Calculations on LiBr(100) (Fm-3m) with a TbHg(110) (Pm-3m) overlayer with r2SCAN+rVV10 (remark: this method failed a lab check: work of separation) yield a work of separation (WoS) of 0.413 J/m^2.